Computed values

(100) germanium substrate, originally bare with buckled dimers in a p(2×2) pattern, that has taken up 6.3 × 10¹⁴ HF/cm², recoil ejection of HF from the surface, outward-normal kick to the whole HF, not covalently bound to the surface, F topmost, 1.28 nm² surface cell at 0 K
functional: r²SCAN molecular dynamics
remark: not checked against measurements
estimated kinetic energy of outward center-of-mass motion of escaped HF for a recoil of 1.493 eV: 0.25 eV
estimated kinetic energy of outward center-of-mass motion of escaped HF for a recoil of 1.939 eV: 0.74 eV

O diffusion into the Ru(10-10) surface, most weakly bound O adatom at a coverage of 14.4 atoms/nm² (10 per cell), the rest remaining adsorbed, from its most stable surface site to its most stable subsurface site within 2.15 Å of the surface
functional: r²SCAN+rVV10 + harmonic transition-state theory on rescaled rev-vdW-DF2 geometries and vibrations
remark: not checked against measurements; metastable, as a structure with a displaced host atom lies lower
lg(k/s⁻¹) at 200 °C: 4.8
lg(k/s⁻¹) at 300 °C: 6.3
lg(k/s⁻¹) at 400 °C: 7.3